Computed values

PbCdCu2S2Se2 in No. 42 / LDA / density of electronic states g(E) within roughly 0.2 eV on either side of the Fermi level 0.259 states/eV per atom
HfCo2Si2 in No. 139 / HSE06 / density of electronic states g(E) within roughly 0.2 eV on either side of the Fermi level 0.284 states/eV per atom
Zr4CN3 in No. 166, under +1.5% shear between [0001] and [1-100] / r2SCAN+SOC / density of electronic states g(E) within roughly 0.2 eV on either side of the Fermi level 0.295 states/eV per atom
GaY2Te in No. 166 / r²SCAN / density of electronic states g(E) within roughly 0.2 eV on either side of the Fermi level 0.403 states/eV per atom / avg. Fermi velocity v_F 5.337 10⁵ m/s / polarization-averaged intraband plasma energy 3.326 eV / bare in-plane plasma frequency ω_p,ab 3.835 eV / c-axis Drude plasma frequency 1.946 eV / ⟨ρλ⟩ (orientational average) 24.05 10⁻¹⁶ Ω m²
AlZn2YMg in No. 119, same cell size and shape as MgYZn2In / r2SCAN+SOC / density of electronic states g(E) within roughly 0.2 eV on either side of the Fermi level 0.434 states/eV per atom
Pd4GeSi in P4mm / PBEsol / density of electronic states g(E) within roughly 0.2 eV on either side of the Fermi level 0.173 states/eV per atom / Hill shear modulus 50.56 GPa / E_VRH 138.7 GPa / stiffness matrix element C11 215.1 GPa / stiffness matrix element C12 167.2 GPa / stiffness matrix element C13 133.3 GPa
RhNbTaTi in No. 216, same cell size and shape as TiTaMoRh / PBEsol / density of electronic states g(E) within roughly 0.2 eV on either side of the Fermi level 0.837 states/eV per atom / polarization-averaged intraband plasma energy 4.635 eV / ⟨ρλ⟩ (orientational average) 10.89 10⁻¹⁶ Ω m²
AlGaTi2 in No. 225 / AM05+SOC / density of electronic states g(E) within roughly 0.2 eV on either side of the Fermi level 1.298 states/eV per atom
Mn2P in No. 140, under +3.6% shear between [001] and [110] / PBEsol / density of electronic states g(E) within roughly 0.2 eV on either side of the Fermi level 1.203 states/eV per atom / E_strain 4.379 meV per atom / shear stress τ 3.630 GPa
α-Sn in Fd-3m, +1% biaxial strain in the (110) plane, other dimensions held / LDA / density of electronic states g(E) within roughly 0.2 eV on either side of the Fermi level 0.065 states/eV per atom / E_strain 2.256 meV per atom / mean in-plane stress (negative in compression) 1.003 GPa
NiCo3Si4 in R3 / r2SCAN+rVV10 / density of electronic states g(E) within roughly 0.2 eV on either side of the Fermi level 0.381 states/eV per atom
AlInPt6 in No. 123 / LDA / density of electronic states g(E) within roughly 0.2 eV on either side of the Fermi level 0.740 states/eV per atom
Ag3Co2 in No. 166 / r²SCAN / density of electronic states g(E) within roughly 0.2 eV on either side of the Fermi level 0.521 states/eV per atom / spin polarisation in the vicinity of the Fermi level -51.52 % / maximum local spin moment 2.053 Bohr magnetons
Pb5C4Ge in I-4m2, +0.5% biaxial strain in the (001) plane / r²SCAN / density of electronic states g(E) within roughly 0.2 eV on either side of the Fermi level 0.140 states/eV per atom / E_strain 0.371 meV per atom / mean in-plane stress (negative in compression) 0.568 GPa
MoSSe in No. 11 / optB86b-vdW / density of electronic states g(E) within roughly 0.2 eV on either side of the Fermi level 0.241 states/eV per atom
Ti3Pt4 in I4/mmm / HISS / density of electronic states g(E) within roughly 0.2 eV on either side of the Fermi level 0.400 states/eV per atom
hexagonal Sb2Te in P-3m1, +1.6% uniaxial strain along [1-100] / TM / density of electronic states g(E) within roughly 0.2 eV on either side of the Fermi level 0.071 states/eV per atom
PtTa2Zr2 in No. 139 / rev-vdW-DF2 / density of electronic states g(E) within roughly 0.2 eV on either side of the Fermi level 0.950 states/eV per atom
ZnAgCd2 in No. 99, same cell size and shape as Au2AgZn / HISS / density of electronic states g(E) within roughly 0.2 eV on either side of the Fermi level 0.160 states/eV per atom
Hf2Zr2O in P-3m1 / r²SCAN / density of electronic states g(E) within roughly 0.2 eV on either side of the Fermi level 0.684 states/eV per atom
AgNi2VS4 in P-42m, +2.4% uniaxial strain along [110], other dimensions held / PBEsol / density of electronic states g(E) within roughly 0.2 eV on either side of the Fermi level 0.798 states/eV per atom / spin polarisation in the vicinity of the Fermi level -44.24 % / maximum local spin moment 0.490 Bohr magnetons / E_strain 2.557 meV per atom / uniaxial normal stress (compression negative) 1.712 GPa
Ti4TaC5 in No. 87 / r²SCAN / density of electronic states g(E) within roughly 0.2 eV on either side of the Fermi level 0.200 states/eV per atom
CsCl-type FeCo, (110) in-plane biaxial strain of -1.2% / r2SCAN+rVV10 / density of electronic states g(E) within roughly 0.2 eV on either side of the Fermi level 0.362 states/eV per atom / avg. Fermi velocity v_F 6.407 10⁵ m/s / spin polarisation in the vicinity of the Fermi level -29.29 % / maximum local spin moment 3.067 Bohr magnetons / E_strain 4.532 meV per atom / mean in-plane stress (negative in compression) -5.563 GPa [lab value: unstrained FeCo (ordered CsCl type, Pm-3m): ordered moment = 3.05 μB (for Fe, approximate)]
In2CuAgNi2 in No. 156, (11-20) in-plane biaxial strain of -2% / r²SCAN / density of electronic states g(E) within roughly 0.2 eV on either side of the Fermi level 0.449 states/eV per atom / mean in-plane stress (negative in compression) -4.160 GPa